DFT results

Compound, Space group, System, Method, Result
orthorhombic barium strontium silicide (Ba3SrSi8), Cmmm, (001) in-plane biaxial strain of +1.6%, DFT (PBEsol), atomic volume 24.4 Å³/atom
tetragonal O2SeV2, I41md, pressurized to 4.5 GPa, DFT (PBEsol), volume change -12.47 %